DFT results

film of SiO$_2$ on (001) Si$_{0.75}$Ge$_{0.25}$ fully strained to Si, Si atom (bonded to 3 O at 1.62 to 1.66 Å and 1 Si at 2.47 Å; 1.3 Å from the defect's centre; 5.6 Å into the amorphous SiO2 from the interface) at an O vacancy (charge 0; 5.6 Å into the amorphous SiO2 from the interface) in a stack by r2SCAN ΔSCF on HSE06 geometries (remark: atoms' shifts narrowly missed their lab check; one small model of the interface; the alloy is an ordered stand-in; the frozen core made Si's shifts 12% too large in test molecules) => core-level Si 2p binding-energy shift (relative to the same atom without the defect) -0.61 eV
a-Si$_4$O$_5$N$_2$, reaction Si-N + HF → Si-F + H-N of one molecule with one Si-N bond, for one typical Si–N bond of length 1.73 Å, Si bound to 2 O and 2 N, departing N bound to 3 Si, Si–N–Si angles of 107° and 129° to this bond by rev-vdW-DF2 on r2SCAN+rVV10 geometries (remark: not checked against measurements; a learned potential made the glass) => energy of the molecule beside the bond before it reacts (relative to the free gas and the empty glass) -0.35 eV
bilayer of WSSe (Se-W-S from the bottom) on MoSSe (Se-Mo-S from the bottom) sliding from AbA BcB to AbA CaC stacking, site order bottom to top, uppercase = anion, coherently strained layers by rev-vdW-DF2 (remark: not checked against measurements) => lattice constant 3.231 Å, change in the electrostatic potential step (vacuum above minus below) 120.8 mV, switchable 2D polarization (half the magnitude of the change in the vertical dipole per area) 0.535 pC/m
CoH(PF$_3$)$_3$ on the Co/Si-terminated (100) surface of CoSi by r2SCAN+rVV10//rev-vdW-DF2 (remark: the same calculation in rev-vdW-DF2 missed its lab check; the energy of spin polarization is rev-vdW-DF2's; the slab's lower magnetic state isn't used) => formation energy (against Co(s), HF(g), PH3(g) and H2(g)) -8.51 eV
amorphous In-Ga-Zn-O (In:Ga:Zn = 1:2:1), In atom (bonded to 6 O; 3.66 Å from the defect) at an O vacancy (charge 0; the missing O was bonded to 1 Ga and 3 Zn; nearest metals Zn at 1.5 Å, Zn at 1.6 Å, Zn at 1.6 Å, Ga at 2.7 Å and In at 3.5 Å) by r²SCAN (remark: such values missed their lab check, which had only other elements; a learned potential made the glass) => quadrupole coupling C_Q of ¹¹⁵In -201 MHz, field-gradient asymmetry η 0.85
tetragonal LaNi$_2$Sn$_2$ in No. 129, r2SCAN-relaxed structure by PBEsol + Boltzmann transport with a constant mean free path (remark: not checked against measurements) => transverse orbital magnetoresistance Δρ/ρ (averaged over three axes, with field times mean free path at 100 T nm) 2.5 %, transverse orbital magnetoresistance Δρ/ρ (averaged over three axes, with field times mean free path at 1000 T nm) 57 %, longitudinal orbital magnetoresistance Δρ/ρ (averaged over three axes, with field times mean free path at 100 T nm) 1.0 %, longitudinal orbital magnetoresistance Δρ/ρ (averaged over three axes, with field times mean free path at 1000 T nm) 14 %
Li and Si co-doped wurtzite AlN (4.17% and 8.33% of cation sites, respectively), zero external stress, random alloy modelled by one Al$_{42}$Si$_4$Li$_2$N$_{48}$ SQS, no domain walls by r²SCAN (remark: the same calculation in r2SCAN+rVV10 missed its lab check) => piezoelectric constant d33 4.9 pm/V, piezoelectric constant d31 -2.0 pm/V, piezoelectric constant d15 -2.4 pm/V, piezoelectric constant d33,f of a clamped film (along c) 3.85 pm/V
amorphous SiO$_2$ with 4.1 OH/nm², band of the antisymmetric C-H stretch of CH2 bonded to C and N (2 modes per cell) at the reacting site after the step O-H* + Hf(NEtMe)4 → O-Hf(NEtMe)3* + HNEtMe, slab model with a cell area of 1.5 nm² by rev-vdW-DF2 (remark: not checked against measurements; one small patch, and a learned potential made the glass; the product may have lower forms) => infrared intensity (per cell, field normal to the surface) 34 km/mol